Calculated properties

PBEsol ΔSCF on r2SCAN+rVV10 geometries predicts that an O atom (bonded to H and C, and to Hf of the surface; donating an H bond to Cl) of intact adsorbed MeOH on chlorinated monoclinic HfO₂(-111) bearing Cl at 2.3 terminal and 6.9 bridging sites per nm² (surface coverage 0.76 nm⁻²) (remark: its lab check passed, but had no case like this) has an O 1s BE (vs. E_vac of the adsorbate-free surface, one-point calibration to experiment) of 538.92 eV and an EB(O 1s) − EB(substrate O 1s) of 1.86 eV.

PBEsol ΔSCF on r2SCAN+rVV10 geometries predicts that a surface O atom (bonded to H and Si, and to Al of the adsorbate; level with the adsorbate-free surface's top heavy atom) beside the adsorbed product of the step O-AlMe(OiPr)* → O-AlHMe* + Me2C=O (earlier: AlMe2(OiPr) monomer binds at O-H and loses Me as CH4) on hydroxylated α-cristobalite SiO₂(101) (single silanols, 4.9 OH/nm²) (surface coverage 0.61 nm⁻²) (remark: its lab check passed, but had no case like this; the product may have lower forms) has an O 1s BE (vs. E_vac of the adsorbate-free surface, one-point calibration to experiment) of 539.91 eV and an EB(O 1s) − EB(substrate O 1s) of 1.97 eV.